First-principles data

Task: estimate the PBEsol result for Mg1 O4 Os1 (space group P2/c).
Answer: E_f -1.63 eV atom⁻¹

Q: What does OFR2 give for Au3 Sn3 Zn1 (space group R-3) (remark: doubtful: it includes the strain energy of another functional's geometry)?
A: The E_f is -0.06 eV atom⁻¹.